| Formula | System | Functional | Remark | Vertical trap level, charge 0 to -1, above the monoclinic HfO₂ valence band edge [eV] | Relaxation energy after the vertical transition from charge 0 to -1 [eV] | Vertical trap level, charge -1 to 0, above the monoclinic HfO₂ valence band edge [eV] | Relaxation energy after the vertical transition from charge -1 to 0 [eV] | Configuration-coordinate difference ΔQ between the 0 and -1 charge states [amu^½ Å] |
|---|---|---|---|---|---|---|---|---|
| vacant O site near the interface of (001)-oriented monoclinic HfO₂ on amorphous SiO₂ | 1.5 Å into monoclinic HfO₂ from interface 1, site bonded to 3 Hf | hybrid DFT (HSE06) | one site in one model; this method missed its lab check | 6.10 | 0.66 | 4.51 | 0.93 | 2.9 |